Simulation summary

wurtzite AlN (P63mc), interstitial Pt, neutral; DFT-HSE06; separation of platinum from its 2nd nearest neighbouring aluminum atom: 2.30 Å; bond-stretching force constant between platinum and its 2nd closest aluminum atom: 11.4 eV/Å²